CO/porous h-BN (one molecule, free-standing monolayer, one six-atom ring removed, one H on each of the 6 pore-edge atoms) (TS geometry for crossing the membrane) was studied in r2SCAN+rVV10, where its harmonic wavenumber of the guest with the sheet held still (highest mode) equals 2117 cm-1, its harmonic wavenumber of the guest with the sheet held still (2nd highest mode) equals 220 cm-1, its harmonic wavenumber of the guest with the sheet held still (3rd highest mode) equals 216 cm-1, its harmonic wavenumber of the guest with the sheet held still (4th highest mode) equals 178 cm-1 and its harmonic wavenumber of the guest with the sheet held still (5th highest mode) equals 133 cm-1.